Calculated properties

Q: What does HISS give for SbAsO₄ [I4₁md, #109]?
A: The computed lowest direct bandgap is 4.234 eV and the directional harmonic mean hole mass ⟨1/mh*⟩⁻¹ is 0.810 m0.